DFT results

optB88-vdW//r²SCAN+rVV10 predicts that the reaction [C5H7O2]* + Hf(MeCp)2Me2 → Me* + [C5H7O2]Hf(MeCp)2Me* (Hf(MeCp)2Me2 = dimethylbis(methylcyclopentadienyl)hafnium) at a full inhibitor layer of acetylacetone (enol) (bound by Hacac + OH* → C5H7O2* + H2O; 3.3 per nm²), less one molecule per cell, on amorphous HfO2 film surface with an areal OH density of 6.7/nm² (lateral cell area: 1.19 nm²) (remark: not checked against measurements; one patch of a glass that a learned potential made) has an E(adsorbed products) − E(separated reactants) of 0.19 eV.